DFT results

Q: What does r²SCAN give for the iron interstitial (Fe_i) in m-ZrO2?
A: The d_min(Fe–O), q = +4 is 1.80 angstrom, the d_min(Fe–O), q = +3 is 1.81 angstrom, the d_min(Fe–O), q = 0 is 1.96 angstrom, the d_min(Fe–O), q = -1 is 1.93 angstrom and the d_min(Fe–O), q = -2 is 1.92 angstrom.

Q: What does HSE06 give for interstitial Pd in α-GeTe (R3m) (with the pure elements as reservoirs) (remark: a lower state may be missing; a hybrid suits this metal reservoir poorly; not checked against measurements)?
A: The defect formation energy with E_F halfway between the VBM and CBM is 0.02 eV, the most stable charge state with the Fermi level at midgap is 0.00 e and the formation energy E_f of the defect with charge 0 for a Fermi level at the top of the valence band is 0.02 eV.

Q: What does PBE0-D3(BJ)//ωB97X-D3(BJ) give for the electron-impact fragmentation of MoF5(SH) gas into the cation MoF4(SH)⁺ and the atomic anion F⁻ (remark: not checked against measurements)?
A: The thermodynamic threshold energy at 0 K is 9.37 eV.

Task: estimate the HSE06 result for a boron-for-silicon substitution adjacent to a missing oxygen atom (B_Si–V_O) in alpha-quartz SiO2 (charge 0, spin 1/2, about C1 symmetry, nucleus: O with 1 B at 1.36 Å and 1 Si at 1.61 Å, 3.95 Å from the atom with the most spin).
Answer: smallest-magnitude principal value of the ¹⁷O hyperfine tensor -2.56 MHz, ¹⁷O A-tensor eigenvalue of intermediate magnitude -2.58 MHz, ¹⁷O HFC principal value A_ii (greatest in magnitude) -5.76 MHz and core spin-polarisation contribution to A_iso(¹⁷O) 0.63 MHz